DFT results

- monoclinic IGZO (No. 10), complex of a substitutional tungsten impurity at the indium site and a zinc-on-gallium antisite, with its cations ordered, in its lowest form at each charge: r2SCAN (remark: the supercell may bias an open shell's anisotropy; not checked against measurements) biaxial strain coefficient of the formation energy, (001) plane, tensile strain positive, charge state q = 0 8 meV/%, strain derivative of the defect formation energy under uniaxial tension along [100], charge state 0 -8 meV/%
- α-aluminum oxide, substitutional tantalum impurity at the aluminum site, in its lowest form at each charge: DD-r2SCAN (remark: the supercell may bias an open shell's anisotropy; not checked against measurements) dΔE_f/dε for (001) in-plane biaxial strain (positive in tension), q = +1, εF = 0 at the VBM -192 meV/%, minimum ∂E_form/∂ε over orientations, uniaxial tension along [100] with lateral relaxation, charge state +1, Fermi level at Ev -83 meV/%, maximum strain derivative of the defect formation energy over orientations, uniaxial tension along [100], charge state +1, Fermi level at the VBM -47 meV/%
- monoclinic HfO2 (P21/c), Br on O's site, in its lowest form at each charge: HSE06 (remark: the supercell may bias an open shell's anisotropy; not checked against measurements) biaxial strain coefficient of the formation energy, (001) plane, tensile strain positive, charge state q = 0 -310 meV/%, strain derivative of the defect formation energy under uniaxial tension along [100], charge state 0 -52 meV/%
- MgO (Fm-3m), vacancy of Mg next to a vacancy of O, in its lowest form at each charge: DD-r2SCAN (remark: the supercell may bias an open shell's anisotropy; not checked against measurements) minimum dE_f/dε over defect orientations for biaxial tensile strain in the (001) plane, q = -1, EF at the VBM -86 meV/%, maximum dE_f/dε over defect orientations for biaxial tensile strain in the (001) plane, q = -1, EF at the VBM -34 meV/%, minimum ∂E_form/∂ε over orientations, uniaxial tension along [110] with lateral relaxation, charge state -1, Fermi level at Ev -40 meV/%, maximum strain derivative of the defect formation energy over orientations, uniaxial tension along [110], charge state -1, Fermi level at the VBM -16 meV/%
- monoclinic HZO (No. 7), missing oxygen atom, an ordered alloy, in its lowest form at each charge: HSE06 (remark: the supercell may bias an open shell's anisotropy; not checked against measurements) dΔE_f/dε for (001) in-plane biaxial strain (positive in tension), q = +1, εF = 0 at the VBM 38 meV/%, dE_f/dε (uniaxial stress ∥ [100], tensile ε > 0, q = +1, EF = E_VBM) -3 meV/%
- beta-Ga2O3 (C2/m), interstitial N, in its lowest form at each charge: r2SCAN (remark: the supercell may bias an open shell's anisotropy; not checked against measurements) biaxial strain coefficient of the formation energy, (001) plane, tensile strain positive, charge state q = 0 -157 meV/%, strain derivative of the defect formation energy under uniaxial tension along [100], charge state 0 -12 meV/%
- alpha-quartz silicon dioxide, complex of a substitutional boron impurity at the silicon site and copper at an interstitial site, in its lowest form at each charge: HSE06 (remark: the supercell may bias an open shell's anisotropy; not checked against measurements) dΔE_f/dε for (001) in-plane biaxial strain (positive in tension), q = +1, εF = 0 at the VBM 17 meV/%, minimum ∂E_form/∂ε over orientations, uniaxial tension along [100] with lateral relaxation, charge state +1, Fermi level at Ev -15 meV/%, maximum strain derivative of the defect formation energy over orientations, uniaxial tension along [100], charge state +1, Fermi level at the VBM 25 meV/%
- A-lanthana, substitutional iron impurity at the lanthanum site, in its lowest form at each charge: r2SCAN (remark: the supercell may bias an open shell's anisotropy; not checked against measurements) biaxial strain coefficient of the formation energy, (001) plane, tensile strain positive, charge state q = 0 167 meV/%, dE_f/dε for uniaxial stress ∥ [100] (ε > 0 in tension, q = 0, min. over orientations) 31 meV/%, strain derivative of the defect formation energy for uniaxial stress along [100] (tensile strain positive), charge state 0, maximum over defect orientations 32 meV/%
- beta-silicon nitride, missing silicon atom, in its lowest form at each charge: HSE06 (remark: the supercell may bias an open shell's anisotropy; not checked against measurements) dΔE_f/dε for (001) in-plane biaxial strain (positive in tension), q = -1, εF = 0 at the VBM 85 meV/%, minimum ∂E_form/∂ε over orientations, uniaxial tension along [100] with lateral relaxation, charge state -1, Fermi level at Ev -54 meV/%, maximum strain derivative of the defect formation energy over orientations, uniaxial tension along [100], charge state -1, Fermi level at the VBM 108 meV/%
- rutile SnO2 (P42/mnm), N on O's site next to N on O's site, in its lowest form at each charge: HSE06 (remark: the supercell may bias an open shell's anisotropy; not checked against measurements) biaxial strain coefficient of the formation energy, (001) plane, tensile strain positive, charge state q = 0 -95 meV/%, dE_f/dε for uniaxial stress ∥ [100] (ε > 0 in tension, q = 0, min. over orientations) -23 meV/%, strain derivative of the defect formation energy for uniaxial stress along [100] (tensile strain positive), charge state 0, maximum over defect orientations -17 meV/%
- zircon-type hafnium orthosilicate, substitutional tin impurity at the hafnium site, in its lowest form at each charge: HSEsol (remark: the supercell may bias an open shell's anisotropy; not checked against measurements) dΔE_f/dε for (001) in-plane biaxial strain (positive in tension), q = +1, εF = 0 at the VBM 59 meV/%, minimum ∂E_form/∂ε over orientations, uniaxial tension along [100] with lateral relaxation, charge state +1, Fermi level at Ev 24 meV/%, maximum strain derivative of the defect formation energy over orientations, uniaxial tension along [100], charge state +1, Fermi level at the VBM 32 meV/%
- m-zirconium dioxide, substitutional titanium impurity at the zirconium site, in its lowest form at each charge: HSE06 (remark: the supercell may bias an open shell's anisotropy; not checked against measurements) dΔE_f/dε for (001) in-plane biaxial strain (positive in tension), q = -1, εF = 0 at the VBM 5 meV/%, dE_f/dε (uniaxial stress ∥ [100], tensile ε > 0, q = -1, EF = E_VBM) -26 meV/%